Compound	Case	Theory	Remark	Formation energy referenced to gas-phase NH3 and H2 [eV]	Adsorption energy relative to that on the clean surface (positive = destabilized) [eV]
NH2 on Mo(110) with 1.8 preadsorbed CH2CHCHCH2 per nm²	slab cell with a surface area of 1.12 nm²	rev-vdW-DF2	this method missed its lab check on clean surfaces; the layer has a lower arrangement that the search missed	-1.29	-0.04